Calculations on an O atom (bonded to 1 In, 1 Ga and 1 Zn; 2.98 Å from the defect) at an O vacancy (charge +2; the missing O was bonded to 2 In and 2 Zn; nearest metals Zn at 2.2 Å, In at 2.2 Å, Zn at 2.6 Å, In at 2.6 Å and Ga at 3.3 Å) in amorphous In-Ga-Zn oxide (In:Ga:Zn = 5:1:6) with HSE06 on r2SCAN geometries (remark: such values missed their lab check; a learned potential made the glass) yield a ¹⁷O quadrupolar coupling constant C_Q of 5.06 MHz.
With RPBE on r2SCAN geometries, we obtain for Cd incorporated on the Si sublattice in cubic RuSi (No. 221) (rich limits from the elemental reference phases or the onset of spontaneous vacancy formation, neglecting secondary compound phases) (remark: not checked against measurements; may not be converged with the cell's size) a heat of solution of bulk cadmium at the Ru-rich limit of 1.69 eV and a heat of solution of bulk cadmium at the Si-rich limit of 2.16 eV.
Calculations on cubic CuI (No. 216) (under (111)[11̄0] shear, all other stress components relaxed) with DFT-r2SCAN yield a change in volume when sheared to 42% strain of -4.2 % and a change in volume when sheared to 43.8% strain of -4.5 %.
With r2SCAN with a full core hole, we obtain for an O atom (neighbours Ga at 1.86 Å (which has 5 O), Zn at 2.01 Å (4 O), In at 2.08 Å (5 O)) in amorphous InGaZnO_x (In/Ga/Zn molar ratio 2/1/2) (melt-quench model no. 5, without defects, 1 eV smearing, energy calibration from the experimental ZnO peak position) (remark: not checked against measurements; a learned potential made the glass) a cross section at the 1st of 3 maxima in the O K-edge NEXAFS spectrum of 1.01 Mb, a σ_abs at O K-edge peak 2 of 3 of 0.90 Mb and an O K-edge XAS peak height (absolute cross section, 3rd of 3 peaks) of 0.50 Mb.
With RPBE, we obtain for diffusion of the pair of substitutional Cu and a vacancy on Al sites along the coincidence interface of Al3Sc(111) with Ta-terminated WC-type TaN(0001) (matched at 1:4 surface cells, rotated by 0°, TaN strained by -1.6% and -1.6%) (remark: the same calculation in r2SCAN missed its lab check; an idealized interface) a migration barrier Em, [101̄] direction of 1.07 eV, a migration barrier Em, [1̄21̄] direction of 1.07 eV, an excess migration barrier over bulk for the easiest direction of 0.07 eV and a migration barrier in the easiest direction minus the bulk's, plus the segregation energy of 0.67 eV.
Calculations on Zn incorporated on the W sublattice in monoclinic WO₃ (No. 14) with DFT-r2SCAN (remark: the spin is unsure; this charge state isn't settled) yield a Zn site-projected magnetic moment inside the PAW augmentation sphere, defect charge +1 of 0.00 μB and a Zn site-projected magnetic moment inside the PAW augmentation sphere, defect charge -1 of 0.00 μB.
With DFT-HSE06, we obtain for m-phase Hf₀.₅Zr₀.₅O₂ (P21/c) containing magnesium at 6.25% and tantalum at 12.5% of all cations (0 GPa, Hf₁₃Zr₁₃Ta₄Mg₂O₆₄ quasirandom supercell, single configuration) (remark: not checked against measurements) a calculated electronic band gap (counting any defect levels) of 5.15 eV.
Calculations on interstitial Li at the full screw dislocation core in cubic GaAs (No. 216) (Burgers vector 1/2⟨110⟩, line along ⟨110⟩, core structure: glide set, reconstructed with a double period, one defect per 16.0 Å of line) with DFT-r2SCAN yield a nearest-neighbour distance of Li in the bulk, charge state +1 of 2.50 Å and a Lowdin charge of Li, bulk defect in charge state +1 of 0.76 e.
Calculations on the etch step (*Ge)GeHF2 + HCl(g) → *GeH + GeHClF2(g) (HCl breaking the last Ge-Ge back bond) on H-terminated Ge(111) (one H per surface Ge atom) (simulation box with 1.25 nm² in-plane area) with transition-state theory on r2SCAN+rVV10 (remark: this method missed its lab check on barriers) yield a log10 reaction rate (s⁻¹ per free site, from gas, 1 Torr, 25 °C) of -17.7, a log10 reaction rate (s⁻¹ per free site, from gas, 1 Torr, 250 °C) of -8.8, a log10 reaction rate (s⁻¹ per free site, from gas, 1 Torr, 600 °C) of -3.9, a log10 of the elementary-step rate constant in s⁻¹ from the adsorbed state at T = 25 °C of -12.6, a log10 of the elementary-step rate constant in s⁻¹ from the adsorbed state at T = 250 °C of -2.0 and a log10 of the elementary-step rate constant in s⁻¹ from the adsorbed state at T = 600 °C of 3.6.
Calculations on the band of the O-H stretch of OH bonded to Si (one mode per cell) at the reacting site before the step O-MoOCl3* + NH3 → O-MoOCl2(NH2)* + HCl (earlier: MoOCl4 binds at O-H and loses Cl as HCl) on low-cristobalite SiO₂(101) (single-silanol coverage: 4.9 nm⁻²) (computational cell 1.6 nm² in area) with r2SCAN+rVV10 yield an average bond length for the stretching mode of 0.962 Å and a Cartesian IFC between the bonded atoms in the bond direction of 49.7 eV/Å².
Calculations on Cl on O's site next to Mg on Zr's site in monoclinic ZrO2 (P21/c) (charge -2, spin 1/2, on the O site with 3 Zr at a mean 2.09 Å, about C1 symmetry, nucleus: Zr with 7 O at 2.04 to 2.30 Å, 5.63 Å from the atom with the most spin) with PBEsol on HSE06 geometries yield a Voronoi atomic spin population ρ of 0.011 electrons.
Calculations on Ca incorporated on the Ga sublattice in β-Ga₂O₃ (charge 0, spin 1/2, on the Ga site with 6 O at a mean 2.00 Å, about C1 symmetry, nucleus: Ga with 6 O at 1.94 to 2.07 Å, 2.07 Å from the atom with the most spin) with DD-PBE0 on HSE06 geometries yield an e²qQ/h for ⁶⁹Ga of 15.7 MHz and a Voronoi atomic spin population ρ of -0.005 electrons.
With r2SCAN ΔSCF on r2SCAN+rVV10 geometries, we obtain for a C atom (bonded to 3 H and C; 4.4 Å above the adsorbate-free surface's top heavy atom) of intact adsorbed acetylacetone (enol) on hydroxylated monoclinic HfO₂(001) surface (7.6 bridging OH/nm²) (adsorbed at a surface density of 0.95 × 10¹⁴ per cm²) (remark: not checked against measurements; at best metastable, as a reacted form is lower) a ΔBE(C 1s) vs. C bonded to 3 H and C in Hacac(g) (heavy neighbor at 1.49 Å) of -0.27 eV, an initial-state part of the C 1s shift (relative to C bonded to 3 H and C in gaseous Hacac, 1.49 Å from its heavy neighbour) of 0.61 eV and a final-state (screening) part of the C 1s shift (relative to C bonded to 3 H and C in gaseous Hacac, 1.49 Å from its heavy neighbour) of -0.88 eV.
With harmonic transition-state theory on optB88-vdW//rev-vdW-DF2, we obtain for the reaction C2H6* → 2 CH3* on Al/Cu-terminated η2-CuAl(001) (axes b < c < a) (remark: the same calculation in rev-vdW-DF2 missed its lab check on barriers) a log10(k1/s⁻¹), forward step, T = 200 °C of -9.7, a log10(k1/s⁻¹), forward step, T = 300 °C of -5.7, a log10(k1/s⁻¹), forward step, T = 400 °C of -2.8, a lg(k_rev/s⁻¹) at 300 °C, site-normalised, unit coverages of -11.3 and a log10 of the reactive sticking coefficient at 300 °C of -17.1.
With TASK on r2SCAN+rVV10 geometries, we obtain for a w-Al₀.₆₇Sc₀.₃₃N(0001) capacitor (Pt(111) electrodes, shorted, V = 0) (8 cation planes thick, ordered alloy with zigzag chains of the rarer cation, fcc Pt strained to fit the film, abrupt single-domain model, with W in place of the metal of the electrode's first plane at its top interface, at the top electrode) (remark: the same calculation in r2SCAN+rVV10 missed its lab check; an electrode reconstructed; includes any change in the interface's bonding) an electron barrier change ΔΦn upon polarization switching (away from the electrode minus toward it) of -0.94 eV.
With rev-vdW-DF2 with spin-orbit coupling, we obtain for the antiparallel AbC AccA stacking of a GaSe-prototype InS layer on a ZrSe₂ layer (stacking written from the bottom layer up, anion sites capitalized, lattice mismatch fully accommodated by strain) (remark: not checked against measurements) an energy of the valence band top at the Gamma point measured from the vacuum level above of -5.754 eV, a fraction of the VBM state localized on layer 1 from the bottom of 100 %, a fraction of the VBM state localized on layer 2 from the bottom of 0.00 %, a CBM at M vs. vacuum (top surface) of -5.340 eV, a CBM weight on layer 1 from the bottom of 99 % and a CBM weight on layer 2 from the bottom of 1 %.
With DFT-r2SCAN, we obtain for the (101)[010] symmetric tilt grain boundary in C11b MoSi2 (pulled along its normal at 0 K with the lateral lattice held, 30-site bicrystal 3.2 Å across at its narrowest with boundaries 15 Å apart, 450 eV cutoff, strain counted from the clean bicrystal's length, tension positive) a σnn(ε = 16.5%) of 41.0 GPa.
Calculations on C incorporated on the O sublattice in rutile SnO₂ (charge +3, spin 1/2, about C1 symmetry, nucleus: O with 3 Sn at 2.03 to 2.12 Å, 2.75 Å from the atom with the most spin) with DFT-HSE06 (remark: this charge is never the stable one; a lower, rearranged state exists) yield a PAW-sphere p spin population of the atom of 0.046 electrons.
Calculations on Ga diffusion in fcc Cu (bulk) with DFT-r2SCAN (remark: this method missed its lab check) yield a migration barrier of the Ga_Cu–V_Cu complex of 0.83 eV.
With DFT-r2SCAN, we obtain for an O atom (bonded to 4 Zn; 2.77 Å from the defect) at an O vacancy holding one H (charge -1; as H on metal; the missing O was bonded to 1 Ga and 3 Zn; nearest metals Ga at 1.7 Å, Zn at 1.9 Å, Zn at 2.1 Å, Zn at 2.3 Å and Ga at 3.5 Å) in amorphous Ga-Zn-O with Ga:Zn = 1:2 (remark: such values missed their lab check; a learned potential made the glass; metals trap two of the electrons, and in HSE06 such forms are almost never as stable as charge +1; the sign means little, as η is near 1) a ¹⁷O quadrupolar coupling constant C_Q of 2.84 MHz and an asymmetry ηQ of the quadrupole coupling tensor of 0.93.
Calculations on one triplet O2 molecule in non-crystalline TiSi₂O₆ with r2SCAN+rVV10 (remark: not checked against measurements; a learned potential made the glass; the search can miss sites where the gas takes an electron or reacts) yield an E(host + gas) − E(host) − E(free gas) at the most stable site (median of 5 cells) of -0.32 eV and a zero-point-corrected solution energy at the lowest-energy site (gas-phase reference, negative when bound, median over 5 cells) of -0.30 eV.
With TASK, we obtain for Zn replacing Al near the interface of an amorphous Al₂O₃ layer on amorphous InGaZnO₄ (d = 0.0 Å from interface 1 into a-InGaZnO₄, local coordination 5 × O) (remark: one site in one model; the glass itself may hold the carrier; involves a charge at which the stack's own anions bond to each other; the same calculation in HSE06 missed its lab check) a Fermi level above the amorphous InGaZnO₄ VBM at which charge states +1 and -1 have equal formation energy of 0.35 eV.
Calculations on an ordered monolayer of the carboxylic acid C13H26O2 (R-COOH → RCOO* + ½ H2, R = dodecyl) on pristine Pt(111) (Γ = 5 molecules nm⁻², 1/cell) with rev-vdW-DF2 (remark: this kind of calculation missed its lab check) yield a molecular layer thickness, taken as the vertical distance from the uncoated surface's top atom to the layer's top atom, H not counted of 15.7 Å.
Calculations on an O atom (bonded to 3 In; 2.78 Å from the defect) at interstitial H (charge +1; as a hydroxyl; nearest metals In at 2.5 Å, In at 2.6 Å, In at 2.7 Å, In at 2.8 Å and In at 2.9 Å) in amorphous In2O3 with DFT-r2SCAN (remark: such values missed their lab check; a learned potential made the glass; the sign means little, as η is near 1) yield a ¹⁷O quadrupolar coupling constant C_Q of 4.75 MHz and an asymmetry ηQ of the quadrupole coupling tensor of 0.97.